Computed values

When MoPt4Se10 (space group C2/m) is calculated with LDA, the net moment is 0.08 μB/atom.
When Al2PSb (space group Fdd2) (I-42d order) is calculated with M06-HF, the calculated band gap is 5.64 eV.